r2SCAN+rVV10 gives ZnAlSbTe (space group R3m) a linear strain along a (%) per 1% increase in volume of 0.34 and an axial strain ε_c (%) at a volume strain of 1% of 0.32.
r2SCAN+U predicts that neodymium manganite (space group Pnma) has a linear strain along a (%) per 1% increase in volume of 0.66, a Δb/b (%) per 1% ΔV/V of 0.09 and an axial strain ε_c (%) at a volume strain of 1% of 0.24.
r2SCAN meta-GGA gives Sc2WO6 (space group P42/mnm) a linear strain along a (%) per 1% increase in volume of 0.38 and an axial strain ε_c (%) at a volume strain of 1% of 0.23.
r2SCAN meta-GGA gives ZrFe₄Si₂ (space group Pnnm) a linear strain along a (%) per 1% increase in volume of 0.30, a Δb/b (%) per 1% ΔV/V of 0.39 and an axial strain ε_c (%) at a volume strain of 1% of 0.31.
r2SCAN meta-GGA predicts that Sr4V2O9 (space group P-3c1) has a linear strain along a (%) per 1% increase in volume of 0.24 and an axial strain ε_c (%) at a volume strain of 1% of 0.53.
r2SCAN meta-GGA predicts that zinc oxide (space group P6₃mc) has a linear strain along a (%) per 1% increase in volume of 0.34 and an axial strain ε_c (%) at a volume strain of 1% of 0.33.
r2SCAN meta-GGA gives Nb₄V₂Si₅ (space group Ibam) a linear strain along a (%) per 1% increase in volume of 0.32, a Δb/b (%) per 1% ΔV/V of 0.31 and an axial strain ε_c (%) at a volume strain of 1% of 0.37.
r2SCAN meta-GGA predicts that BaBiO(BO₃) (space group Pnma) has a linear strain along a (%) per 1% increase in volume of 0.50, a Δb/b (%) per 1% ΔV/V of 0.16 and an axial strain ε_c (%) at a volume strain of 1% of 0.34.
r2SCAN meta-GGA predicts that Ca₄Bi₆O₁₃ (space group Amm2) has a linear strain along a (%) per 1% increase in volume of 0.23, a Δb/b (%) per 1% ΔV/V of 0.52 and an axial strain ε_c (%) at a volume strain of 1% of 0.25.
r2SCAN+rVV10 gives Ba₂ZnAs₂ (space group Ibam) a linear strain along a (%) per 1% increase in volume of 0.34, a Δb/b (%) per 1% ΔV/V of 0.33 and an axial strain ε_c (%) at a volume strain of 1% of 0.33.
r2SCAN meta-GGA predicts that Ba2Y2O5 (space group C2/m) has a linear strain along a (%) per 1% increase in volume of 0.37, a Δb/b (%) per 1% ΔV/V of 0.14 and an axial strain ε_c (%) at a volume strain of 1% of 0.52.
r2SCAN meta-GGA gives Ba₃Y₄O₉ (space group R32) a linear strain along a (%) per 1% increase in volume of 0.32 and an axial strain ε_c (%) at a volume strain of 1% of 0.36.
r2SCAN+rVV10 gives Sb2SeS2 (space group Pnma) a linear strain along a (%) per 1% increase in volume of 0.90, a Δb/b (%) per 1% ΔV/V of 0.13 and an axial strain ε_c (%) at a volume strain of 1% of -0.04.
r2SCAN meta-GGA predicts that La₄SiO₈ (space group Pnma) has a linear strain along a (%) per 1% increase in volume of 0.60, a Δb/b (%) per 1% ΔV/V of 0.24 and an axial strain ε_c (%) at a volume strain of 1% of 0.15.
r2SCAN meta-GGA predicts that L10 iron palladium (space group P4/mmm) has a linear strain along a (%) per 1% increase in volume of 0.35 and an axial strain ε_c (%) at a volume strain of 1% of 0.30.
r2SCAN+rVV10 gives arsenic pentasulfide (space group Fdd2) a linear strain along a (%) per 1% increase in volume of 0.40, a Δb/b (%) per 1% ΔV/V of 0.12 and an axial strain ε_c (%) at a volume strain of 1% of 0.49.
r2SCAN meta-GGA gives PdCrSnO₆ (space group P4₂nm) a linear strain along a (%) per 1% increase in volume of 0.40 and an axial strain ε_c (%) at a volume strain of 1% of 0.21.
r2SCAN+U predicts that Sr₂Ti₆O₁₃ (space group C2/m) has a linear strain along a (%) per 1% increase in volume of 0.59, a Δb/b (%) per 1% ΔV/V of 0.15 and an axial strain ε_c (%) at a volume strain of 1% of 0.29.
r2SCAN meta-GGA predicts that niobium arsenide (space group I4₁md) has a linear strain along a (%) per 1% increase in volume of 0.27 and an axial strain ε_c (%) at a volume strain of 1% of 0.46.
r2SCAN meta-GGA gives Cu2FeSnSe4 (space group I-42m) a linear strain along a (%) per 1% increase in volume of 0.31 and an axial strain ε_c (%) at a volume strain of 1% of 0.38.
r2SCAN meta-GGA predicts that Ag₂InBSe₄ (space group I4̄) has a linear strain along a (%) per 1% increase in volume of 0.30 and an axial strain ε_c (%) at a volume strain of 1% of 0.40.
r2SCAN meta-GGA predicts that SrZn₂Sn₂ (space group P2₁/m) has a linear strain along a (%) per 1% increase in volume of 0.30, a Δb/b (%) per 1% ΔV/V of 0.40 and an axial strain ε_c (%) at a volume strain of 1% of 0.30.
r2SCAN+rVV10 predicts that indium monosulfide (space group R3̄m) has a linear strain along a (%) per 1% increase in volume of 0.18 and an axial strain ε_c (%) at a volume strain of 1% of 0.63.
r2SCAN meta-GGA gives BaNb₄O₁₁ (space group P6₃22) a linear strain along a (%) per 1% increase in volume of 0.41 and an axial strain ε_c (%) at a volume strain of 1% of 0.19.